LDA run on NiSnTe4 in P2/m, neutral tellurium vacancy defect (next to 2 Ni), 24-atom cell, chemical potentials of the pure elements (remark: doubtful: it includes the strain energy of another functional's geometry) finished: formation energy = 1.1 eV
PBEsol run on RuPt in P4/nmm, neutral ruthenium on the platinum site, 36-atom cell, Ru-rich growth conditions finished: formation energy = 0.3 eV
r2SCAN run on Fe4PtPd3 in Pmma, neutral palladium vacancy defect (site 2 of 3), 32-atom cell, chemical potentials of the pure elements finished: formation energy = 2.0 eV
PBEsol run on Mg2Zn3S4Se in Imm2, neutral zinc vacancy defect (site 1 of 3), 30-atom cell, chemical potentials of the pure elements (remark: doubtful) finished: formation energy = 4.1 eV
SevenNet-l3i5 (machine-learned potential) run on Ni3Zn in I4/mmm, neutral zinc vacancy defect, 32-atom cell, Ni-rich growth conditions finished: formation energy = 1.4 eV
PBEsol run on PbSn2ZnS4 in Cm, neutral sulfur vacancy defect (site 4 of 4), 32-atom cell, chemical potentials of the pure elements finished: formation energy = 2.0 eV
MS-B86bl run on CdHg3ZnSe5 in Imm2, neutral zinc on the mercury site (site 1 of 3), 30-atom cell, chemical potentials of the pure elements (remark: doubtful: it includes the strain energy of another functional's geometry) finished: formation energy = -0.9 eV
LDA run on Rb2CdPb in Cmcm, neutral interstitial rubidium, 32-atom cell, chemical potentials of the pure elements (remark: doubtful: it includes the strain energy of another functional's geometry) finished: formation energy = 0.3 eV
vdW-DF-cx run on YAg5 in F-43m, neutral Y-on-Ag antisite (6-fold site), 24-atom cell, Ag-rich (remark: doubtful: it includes the strain energy of another functional's geometry) finished: formation energy = 1.2 eV
r2SCAN run on ScZnCrO4 in Imma, neutral zinc on the scandium site, 28-atom cell, chemical potentials of the pure elements finished: formation energy = 6.4 eV
PBEsol run on La12AlSn3 in P4/mmm, neutral neon in an interstitial position, 32-atom cell, chemical potentials of the pure elements (remark: doubtful) finished: formation energy = 3.1 eV
BEEF-vdW run on Ca2Mg3Zn in R-3m, neutral oxygen in an interstitial position, 24-atom cell, chemical potentials of the pure elements (remark: doubtful: it includes the strain energy of another functional's geometry) finished: formation energy = -4.7 eV